Crystal, Symmetry, Case, Functional, Remark, Result
bare Si(001)-2×1 surface, -, "reaction SiH2Cl2(g) → SiHCl2* + H* (dissociative adsorption; SiHCl2 goes to the Sb atom and H to the Si atom) at the two atoms of one dimer (bare Si and bare Sb), 2.36 nm² cell", RPBE//r2SCAN+rVV10, not checked against measurements; a bare dimer is flat rather than buckled in some state, "adsorption energy prior to reaction, negative for binding 0.17 eV; product energy referenced to the separated reactants, at the energetically preferred site found -0.06 eV"
H/Si(110) at a coverage of one H on every top-layer Si atom, -, "etch step (*Si)(*SiH)2SiI + HI(g) → (*Si)(*SiH)SiI2 + *SiH2 (HI breaking the Si-Si chain bond), 1.25 nm² cell", HSE06-D3(BJ)//r2SCAN+rVV10, "its k-points omit Γ, so the gap may be too wide", "calculated thin-slab energy gap before the reaction step, taking surface states into account 2.50 eV; slab HOMO energy vs. vacuum before the reaction step -5.71 eV; E_LUMO (slab, before reaction, vs. vacuum) -3.20 eV; calculated band gap of the thin slab with adsorbed products, including surface states 2.01 eV"
hydroxylated (101) face of α-cristobalite SiO2 with 4.9 OH nm⁻² present as single silanols, -, "band of the antisymmetric B-O stretch of OH bonded to B (one mode per cell) at the reacting site before the step B-O-H* + HfCl4 → B-O-HfCl3* + HCl (earlier: BCl3 binds at O-H and loses Cl as HCl, then H2O replaces the grafted group's Cl with OH, releasing HCl (twice)), 1.6 nm² cell", rev-vdW-DF2, -, mean bond length ⟨r⟩ of the stretching bonds 1.380 Å
polar Pca2₁ phase of Hf0.5Zr0.5O2 with 12.5 cat.% Tm and compensating vacancies on 3.12% of O sites, -, "stress-free, one quasi-random Hf14Zr14Tm4O62 cell, uniform polarization reversal with the polar and spacer layers swapping roles", r2SCAN+rVV10, not checked against measurements, "energy barrier for polarization reversal 39.9 meV per formula unit; ΔE between final and initial polarization states, E_final − E_initial, with dopants kept on their original sites 38.3 meV per formula unit; P_s = ΔP/2 along the c axis 40.9 μC/cm2"
aluminium nitride, -, "Co(Al) center, net spin 3 μB at charge -1 and 2 μB at charge -2", HSE06, -, double acceptor level (-1/-2) above E_v 5.53 eV; double acceptor level (-1/-2) below E_c 0.06 eV
"Ga-on-As substitution close to the Al2O3/In0.5Ga0.5As(001) interface, In0.5Ga0.5As cation-terminated", -, "7.9 Å into the In0.5Ga0.5As from interface 2, the lower cation-terminated (001) face of In0.5Ga0.5As against Al2O3, at a site bonded to 2 Ga + 2 In", TASK, one site in one model; shallow levels aren't counted, "stable defect charge at E_F − E_V = 0, with E_V that of In0.5Ga0.5As 0.00 e; favored charge state under n-type-limit conditions, E_F = E_C of In0.5Ga0.5As -2 e"
a-InGaZnO (In:Ga:Zn = 1:3:6), -, "O atom (bonded to 4 Zn at 1.91 to 1.98 Å), defect-free, quenched sample 8", LAK on r2SCAN geometries, such values missed their lab check; a learned potential made the glass, ¹⁷O QCC (C_Q) 1.33 MHz
"indium zinc oxide (amorphous, 1 In per 3 Zn)", -, "Zn atom (bonded to 4 O; 3.56 Å from the defect) at two interstitial H from a split H2 (charge 0; as one H on metal and a hydroxyl; the metals nearest to either H are Zn at 1.6 Å, Zn at 2.3 Å, Zn at 2.4 Å, Zn at 2.4 Å and Zn at 2.6 Å)", LAK on r2SCAN geometries, such values missed their lab check; a learned potential made the glass, nuclear quadrupole coupling constant C_Q of ⁶⁷Zn -14.8 MHz
gaseous Nb(NtBu), -, name: (tert-butylimido)niobium, G0W0@ωB97X-D3(BJ)//ωB97X-D3(BJ), not checked against measurements, "ionisation energy of occupied level 13, counted from the highest, degenerate levels grouped 26.1 eV; ionisation energy of occupied level 14, counted from the highest, degenerate levels grouped 37.5 eV"
InAlP2 (P-4m2) with 1.56% Ge substitution for P (3.4×10²⁰ cm⁻³), -, "ordered alloy, periodic array of neutral dopants, at the undoped r2SCAN lattice, no spin-orbit coupling", LAK on r2SCAN geometries, not checked against measurements, "hole–dopant coupling strength (RMS matrix element × cell volume, Δk = 0.48 Å⁻¹, 0.17 eV from the VBM) 220 eV Å³"
reaction Mo((CH3)3CN)(N(CH3)2)2* → Mo((CH3)3CN)(N(CH3)2)* + N(CH3)2* on Si-terminated Mo5Si3(110), -, -, harmonic transition-state theory on rev-vdW-DF2, "this method missed its lab check on barriers; the barrier may be too low, as DFT didn't follow the whole path", log10 k_f(200 °C) in s⁻¹ 12.4; log10 k_f(300 °C) in s⁻¹ 12.5; log10 k_f(400 °C) in s⁻¹ 12.6
SiH3N(CH3)2 adsorbate on Si-terminated NbSi2(10-12) bearing 5.2 I atoms nm⁻², -, 1.53 nm² cell, rev-vdW-DF2, an adsorbed state may be short-lived, minimum adsorbate–surface N–Si distance 2.01 Å; max. C-N bond length (adsorbate) 1.50 Å; adsorbate N–Si bond length 1.86 Å; max. Si-H bond length (adsorbate) 1.49 Å
interstitial O near the interface of Al2O3 on Al0.25Ga0.75N(0001), -, "5.9 Å into the Al0.25Ga0.75N from interface 1, the Ga face, (0001), of Al0.25Ga0.75N against Al2O3, bonded to 1 Al + 3 Ga at charge +2, bonded to 1 Al + 2 Ga at charge -2", TASK, one site in one model; a metastable level in HSE06; its depth differs with its charge; the same calculation in HSE06 missed its lab check, -1/-2 CTL relative to the Al0.25Ga0.75N VBM 1.96 eV
Ir(111) surface with a 1/4 ML (2×2) oxygen overlayer in fcc hollow sites, -, "Ti atom (bonded to 4 I, and to O and 2 Ir of the surface) of intact adsorbed TiI4, coverage 0.98 per nm²", RPBE ΔSCF on r2SCAN+rVV10 geometries, "its lab check passed, but had no case like this; its calibration, in a metal, may not carry over; at best metastable, as a reacted form is lower; a bond of the surface opens; less sure for a transition metal in a compound", "Ti 2p3/2 binding energy (referenced to the Fermi level, calibrated to one measured line) 454.71 eV"
bare RuO2(110), -, "ordered monolayer of the carboxylic acid C19H38O2 (R-COOH → RCOO* + H*, R = octadecyl, H* on a surface anion), 2.55 molecules per nm², 1 per cell", rev-vdW-DF2, "r2SCAN+rVV10's magnetism here may be an artefact; without spin, though the layer may be magnetic", "number of gauche torsions along the tails, N_g 0 per cell; mean count of surface attachment bonds 2 per molecule; mean molecule–substrate oxygen–ruthenium bond distance 2.09 Å"
reaction Ti(cyclo[CCHCHCHCH])Cl3* → TiCl3* + cyclo[CCHCHCHCH]* on Si/Ti-terminated C54-TiSi2(131) (axes a < b < c), -, -, rev-vdW-DF2, "the saddle has no imaginary mode on a rigid slab; close to its periodic image, so may depend on the cell's size; the barrier may be too low, as DFT didn't follow the whole path; the saddle is mainly another motion than the bond's breaking", stretched Ti-C bond length in the TS geometry (bond breaking) 4.05 Å; Bader charge on the adsorbate in the transition state (net) -1.78 e; zero-point energy correction to the forward activation energy -0.01 eV
monoclinic HfO2(-111) hydroxylated to 2.3 bridged and 2.3 terminal OH groups/nm², -, "N atom (bonded to 2 C and Mo, and to Hf of the surface; one of 2 alike) of intact adsorbed Mo(NtBu)2(NMe2)2, coverage 0.57 per nm²", r2SCAN on r2SCAN+rVV10 geometries, -, "Bader atomic charge q(N) in the electronic ground state -1.25 e; Bader charge on N in the core-hole state, including the charge of the hole -1.19 e; Bader electron gain ΔN of the adsorbate in response to core ionization (overestimates the transferred charge) 0.19; highest minus lowest initial-state N 1s core-level shift (CLS) among like atoms 0.15 eV"
a-InGaZnO (In:Ga:Zn = 5:1:3), -, "O atom (bonded to 3 In and 1 Zn; 3.18 Å from the defect) at an O vacancy (charge +2; the missing O was bonded to 1 In and 3 Zn; nearest metals Zn at 2.2 Å, In at 2.2 Å, Zn at 2.3 Å, Zn at 2.3 Å and In at 2.8 Å)", LAK on r2SCAN geometries, such values missed their lab check; a learned potential made the glass, ¹⁷O QCC (C_Q) -3.06 MHz
hexagonal elemental ruthenium, "P6_3/mmc, No. 194", "vacancy-mediated migration of iridium, on Ru's site, paired with a vacancy of Ru", r2SCAN, -, Bader charge on Ir at the saddle point -0.30 e; Ir magnetic moment at the saddle point 0 Bohr magnetons; relaxation volume ΔV_rel at the transition state -0.5 Å^3; minimum Ir-Ru distance at the transition state 2.41 Å
methyl-terminated OSG (SiCOH) with Me/Si ≈ 0.33 (Si30C10O55H30 cell), -, "reaction Si-O + H2S → Si-SH + H-O of one molecule with one Si-O bond, at the bond with the lowest transition state found", r2SCAN on r2SCAN+rVV10 geometries, "barely checked against measurements; the glass is a bond-switching model; probably about 0.2 eV too low, to judge by coupled cluster on molecules", barrier height from the molecule's lowest-energy configuration adjacent to the bond 1.65 eV
the gas-phase ligand exchange MoO2Cl2 + Ga(CH3)3 → MoO2(CH3)Cl + Ga(CH3)2Cl, -, -, PW6B95-D3(BJ)//ωB97X-D3(BJ), not checked against measurements, "Δ‡H at 298 K (singlet PES, referenced to separated reactants) -6.6 kJ/mol"
"gallium zinc oxide (amorphous, 1 Ga per 2 Zn)", -, "O atom (bonded to 1 Ga and 3 Zn; 2.74 Å from the defect) at interstitial H (charge -1; as H on metal; nearest metals Zn at 1.6 Å, Zn at 2.0 Å, Zn at 2.4 Å, Ga at 2.5 Å and Ga at 2.9 Å)", r2SCAN, "not checked against measurements; a learned potential made the glass; usually not the lowest form at this charge; includes a lasting rearrangement of the glass; without the cell's charged background, about 0.2 eV higher per unit of positive charge; with the core hole its sign may differ", initial-state ΔBE(O 1s) vs. the O mean in the defect-free film 0.41 eV; initial-state ΔBE(O 1s) vs. the same atom without the defect -0.05 eV
"hydroxylated β-Ga2O3(010) surface (5.8 terminal OH nm⁻², 5.8 bridging OH nm⁻²)", -, "reaction O-Ga(NMe2)2* + H2O → O-Ga(NMe2)(OH)* + HNMe2 (co-reactant's ligand exchange; following O-H* + Ga(NMe2)3 → O-Ga(NMe2)2* + HNMe2; the grafted Ga is bonded to one O and one OH of the surface), 1.37 nm² cell", r2SCAN+rVV10, this method missed its lab check on barriers; a higher saddle may lie on the way; the saddle covers only a later part of the step, ΔE‡ (from the adsorbed state) 0.62 eV; apparent barrier referenced to separated reactants -0.38 eV
"initially bare α-MoO3(010), after replacing 5.4 O per nm² by S", -, 1.29 nm² cell, r2SCAN+rVV10, from a provisional projection; the slab may be too thin, "mean ICOHP per S-Mo bond, added S with 1 Mo neighbors -7.76 eV; average S–Mo ICOBI of added S atoms coordinated to 1 Mo 1.98"
the reaction Rh(acac)3* → Rh(acac)2* + acac* on Rh(111) precovered with 23.5 B per nm², -, "1.57 nm² cell, acac: acetylacetonate", r2SCAN+rVV10//rev-vdW-DF2, the same calculation in rev-vdW-DF2 missed its lab check on clean surfaces' barriers; the layer has a lower arrangement that the search missed; the surface itself rearranges; the energy of spin polarization is rev-vdW-DF2's; the search may have missed a lower arrangement of the layer; DFT didn't follow the whole path; the slab's lower magnetic state isn't used; it binds differently on the clean surface; the clean surface's value is doubtful, "ΔE_a,app (covered − clean), with gas-phase reference states 1.74 eV"
InGaZnO4 in a low-density amorphous state at 5.53 g/cm³, -, "In atom (neighbours O at 2.07, 2.13, 2.13, 2.14 and 2.20 Å; nearest metal In at 3.21 Å; 2.72 Å from the defect) at an O vacancy with one H 2.6 Å away (charge 0; as H on metal; the missing O was bonded to 4 In; the metals nearest to the vacant site are In at 2.1 Å, In at 2.2 Å, In at 2.6 Å, In at 2.7 Å and Ga at 3.6 Å)", HSE06 on r2SCAN geometries, not checked against measurements; a learned potential made the glass; this method's Ga and In couplings were 30 to 70% too small in two measured radicals; the isotropic part lacks core polarization; this form is never the stable one in HSE06, A_iso(¹¹⁵In) -16.1 MHz; ¹¹⁵In hyperfine coupling tensor principal component (smallest in magnitude) -15.8 MHz; ¹¹⁵In A-tensor principal value (middle by absolute value) -16.1 MHz; principal value of A(¹¹⁵In) with the largest magnitude -16.5 MHz
α-aluminum(III) oxide, "R-3c, No. 167", "C(O)–Hf(Al) center, charge 0, spin 1/2, about C1 symmetry, nucleus: Hf with 5 O at 1.99 to 2.15 Å and 1 C at 2.05 Å, part of the defect, 2.05 Å from the atom with the most spin", PBEsol on HSE06 geometries, -, net unpaired spin inside the atomic Voronoi polyhedron 0.069 electrons
monoclinic HfO2(010) film contacted on both sides by Mo(110), -, Hf atom (bonded to 6 O at 1.99 to 2.63 Å; bonded to the added O; 2.5 Å into the monoclinic HfO2(010) from the electrode's outer plane) at interstitial O (1.5 Å outside the electrode's outer plane) in a stack, PBEsol ΔSCF on r2SCAN geometries, "atoms' shifts narrowly missed their lab check; one small model of the interface; without the defect, a final state screened by an electron from the metal, up to 1 eV under the poorly screened one; a final state screened by an electron from the metal, up to 1 eV under the poorly screened one; the frozen core made Hf's shifts 21% too large in test molecules", XPS binding-energy shift of Hf 4f from the same atom's defect-free value 0.22 eV; initial-state term of ΔE_B(Hf 4f) relative to the same atom in the defect-free model 0.13 eV; final-state term of ΔE_B(Hf 4f) relative to the same atom in the defect-free model 0.09 eV
otherwise clean InN(10-10), -, "reaction NH2* → NH* + H* (decomposition of an adsorbed fragment; the group's H moves to a surface N atom that is three or more bonds from its site, and its N atom bonds to a surface In atom that is two bonds from its site) at two bonded surface atoms (In-NH2 and N-H), 1.61 nm² cell", r2SCAN+rVV10, the surface rearranged as it relaxed, ΔE_ZPE of activation -0.14 eV; change in the calculated reaction energy on including ZPE -0.03 eV
3C-carborundum, "F-43m, No. 216", "Be(Si) center, 3C polytype, charge 0, spin 1, about C2v symmetry", HSE06, such values missed their lab check; not corrected for spin contamination; D's sign means little, electron spin dipole-dipole part of the fine-structure parameter D 1973 MHz; spin-spin ZFS parameter abs(E_SS) 642 MHz
amorphous In-Ga-Zn oxide (In:Ga:Zn = 10:1:1), -, "O atom (bonded to 3 In; 2.80 Å from the defect) at an O vacancy (charge +2; the missing O was bonded to 3 In and 1 Ga; nearest metals Ga at 2.2 Å, In at 2.3 Å, In at 2.8 Å and Ga at 3.9 Å)", r2SCAN, "not checked against measurements; a learned potential made the glass; includes a lasting rearrangement of the glass; without the cell's charged background, about 0.2 eV higher per unit of positive charge; with the core hole its sign may differ", initial-state ΔBE(O 1s) vs. the O mean in the defect-free film -0.16 eV; initial-state ΔBE(O 1s) vs. the same atom without the defect -0.02 eV
reaction C6H6* → cyclo[CCHCHCHCHCH]* + H* on Si-terminated tetragonal WSi2(112) precovered with 14.5 Si per nm², -, 1.24 nm² cell, RPBE//rev-vdW-DF2, "the layer rearranges into a lower form than its reference; an adsorbed state may be short-lived; the search may have missed a lower arrangement of the layer; the reactant is unbound in this method, so this means little", activation energy from the adsorbed reactant 0.81 eV